compound, functional, size of the barrier's strain [%]
cation-initiated AlIn3PAs3 on AlGaAsSb under +1.2% strain, PBEsol, 0.675
cation-initiated Al4AsSb3 on GaIn3As4 under +1% strain, PBEsol, 0.0464
cation-initiated GaIn3P4 on GaAs under +2.5% strain, PBEsol, 0.581
"AlInAs2 on AlGa3Sb4 at +0% strain, cation first", PBEsol, 4.12
"MgZn3Se4 on Ga3InAs4 at +0.8% strain, cation first", PBEsol, 1.82
"In4PAs3 on Al3GaSb4 at −1% strain, cation first", PBEsol, 0.833
cation-initiated MgCdSe2 on Ga3InAs4 under +0.8% strain, PBEsol, 3.27
cation-initiated ZnSe on Ga3InAs4 under −0.5% strain, PBEsol, 1.86
cation-initiated Ga4PSb3 on GaInAs2 under +2.5% strain, PBEsol, 1.29
cation-initiated Al3GaSb4 on GaSb under +0% strain, PBEsol, 0.561
MgCdTe2 on In2AsSb (ε = +0%) with anion-first stacking, PBEsol, 2.50
"AlSb on Ga3InP2Sb2 at +0% strain, cation first", PBEsol, 4.50
cation-initiated AlSb on AlGa3Sb4 under −1.6% strain, PBEsol, 2.15
cation-initiated MgZn2CdSe4 on Ga2In2PAs3 under +0% strain, PBEsol, 0.0279
"MgZn3Se3Te on In2PAs at −0.3% strain, cation first, with As–Be pairs", PBEsol, 2.46
cation-initiated InAs on In2PAs under +1.5% strain, PBEsol, 0.243
cation-initiated Al3InP2As2 on SiGe6Sn under −1.6% strain, PBEsol, 0.248
"MgCdSe2 on In4PAs3 at +0.5% strain, cation first", PBEsol, 0.922
cation-initiated MgCd3Se4 on GaIn3As4 under +0% strain, PBEsol, 1.08
Al3GaP4 on GaP (ε = +1.9%) with anion-first stacking, PBEsol, 1.45
interface between Si5Ge3 and underlying Ge3Sn held at −1.2% strain, PBEsol, 5.36
cation-initiated InAs on Ga2In2PAs3 under +0.25% strain, PBEsol, 4.15
GaAs/Si heterojunction with cation–Si interface bonds and +1.35% strain in the Si, PBEsol, 2.70
cation-initiated AlIn3As4 on AlGaSb2 under −0.5% strain, PBEsol, 2.01
"Ga2AsSb on GaInAs2 at +2.5% strain, cation first, with Ge–Ge pairs", PBEsol, 2.28
Si3Ge/Si heterojunction with Al–P atom pairs and +1.5% strain in the Si, PBEsol, 0.387
MgCdSeTe on In2AsSb (ε = +0%) with anion-first stacking, PBEsol, 1.06
"Al3InAs2Sb2 on GaSb at +0% strain, cation first", PBEsol, 1.64
cation-initiated Al4PSb3 on GaSb under +0% strain, PBEsol, 2.10
cation-initiated In4P3As on InAs under +0.1% strain, PBEsol, 2.75
cation-initiated AlGa3As2Sb2 on Ga3InAs4 under +0.5% strain, PBEsol, 1.66
cation-initiated Al2Ga2AsSb3 on Ga3InAs4 under +1% strain, PBEsol, 3.22